* Ca3Ni8In (space group R3m), at 10 GPa: SG4 computed VBM–CBM gap 0.00 eV
* TaS2 (space group R-3m), +3.6% uniaxial strain along [11-20]: vdW-DF computed VBM–CBM gap 0.00 eV
* C8H10BrNO (space group P-1): DD-r2SCANH computed VBM–CBM gap 5.38 eV
* CoPd3Ni3 (space group R3m): r²SCAN computed VBM–CBM gap 0.00 eV
* Sb₂STe₂ (space group P2/m, monoclinic), +1% uniaxial strain along [010]: r2SCAN+rVV10 computed VBM–CBM gap 0.16 eV
* LiMoPO (space group Pmma, orthorhombic), -2.4% biaxial strain in the (100) plane: vdW-DF2 computed VBM–CBM gap 0.00 eV
* Ti₃NbW₂Ag₂ intermetallic (space group Pmm2, orthorhombic), at 3 GPa: SOGGA computed VBM–CBM gap 0.00 eV
* KAlSe₂ (potassium aluminum selenide) (space group I4̄2d, tetragonal), at 4 GPa: WC computed VBM–CBM gap 2.67 eV
* IrMgIn3 (space group Pm-3m), on the lattice of CoMgIn3: HSE06 computed VBM–CBM gap 0.00 eV
* Al₄Zr₂C₅ (aluminum zirconium carbide) (space group R3̄m, rhombohedral), +1.5% biaxial strain in the (10-10) plane, other dimensions held: PBEsol computed VBM–CBM gap 0.00 eV
* CuNiO₂ (copper nickel oxide) (space group I4₁22, tetragonal), +3% biaxial strain in the (100) plane, other dimensions held: HISS computed VBM–CBM gap 0.00 eV; vs observed: CuNiO2 (phase not stated): band gap = 2.4 eV (sol-gel film, grain size 115 nm)
* CoTeBr (space group P3m1, trigonal), on the lattice of RhTeBr: LDA computed VBM–CBM gap 0.26 eV
* Ga₄Al₂As₃Sb₃ (space group P3m1, trigonal), +1.5% biaxial strain in the (0001) plane: N12-SX computed VBM–CBM gap 0.31 eV
* InMnOSe (space group P4/nmm, tetragonal): r²SCAN computed VBM–CBM gap 0.00 eV
* Co₃Ni₂Cu₂ intermetallic (space group R3m, rhombohedral), at 6 GPa: PBEsol computed VBM–CBM gap 0.00 eV
* C₁₁H₁₂FIN₄O₃ (space group P1, triclinic): HSE12s+SOC computed VBM–CBM gap 3.86 eV
* Ga₄Al₄TeSe₇ (space group P3m1, trigonal), +0.75% biaxial strain in the (0001) plane: HSE06+D3(BJ) computed VBM–CBM gap 1.50 eV
* TiMoTaC₃ (titanium molybdenum tantalum carbide) (space group C2/m, monoclinic): TPSS computed VBM–CBM gap 0.00 eV
* PbSnS2 (space group P21/m): PBEsol computed VBM–CBM gap 0.58 eV; vs observed: PbSnS2 (Pnma): optical gap = 1.05 eV
* InAlPAs (space group Pmm2, orthorhombic), -1.5% uniaxial strain along [001]: GW (G₀W₀@LDA) computed VBM–CBM gap 1.56 eV
* IrTl₂BiO₈ (iridium thallium bismuth oxide) (space group Cmmm, orthorhombic): r2SCAN+SOC computed VBM–CBM gap 0.00 eV
* BeHg₄Se₅ (beryllium mercury selenide) (space group I4̄, tetragonal): SOGGA computed VBM–CBM gap 0.00 eV
* La₄Zn₄Al₃In intermetallic (space group Pm, monoclinic): r2SCAN+SOC computed VBM–CBM gap 0.00 eV
* Mg₂Zn₂S₃Se (space group C2/m, monoclinic): PBEsol (remark: doubtful: the gap is so narrow that the bands may be crossed or inverted) computed VBM–CBM gap 0.06 eV
* rhombohedral indium oxide, -1.5% uniaxial strain along [1-100]: HSE06 computed VBM–CBM gap 2.76 eV; vs observed: unstrained In2O3 (corundum type, R-3c): band gap = 3.0 eV (approximate)
* SnGeSSe (space group P2₁/m, monoclinic): B3LYP computed VBM–CBM gap 1.98 eV
* SrMoS₃ (strontium molybdenum sulfide) (space group Pm3̄m, cubic), at 4.5 GPa: HSE03 computed VBM–CBM gap 0.00 eV
* PbMn₂Cl₆ (lead manganese chloride) (space group P3̄1m, trigonal), -2% uniaxial strain along [0001]: PBEsol computed VBM–CBM gap 1.69 eV
* C₄Br₂F₆Te (space group C2/c, monoclinic), at 3 GPa: HSE06+D3 computed VBM–CBM gap 3.38 eV
* Ta4Ir5P5 (space group I-4): HSE06 computed VBM–CBM gap 1.68 eV
* TaCoNiGa intermetallic (space group F4̄3m, cubic), on the lattice of TaCoNiAl: HSE12s computed VBM–CBM gap 0.00 eV
* Si₂H₂Cl₄ (space group P2₁/c, monoclinic): B3PW91 computed VBM–CBM gap 6.21 eV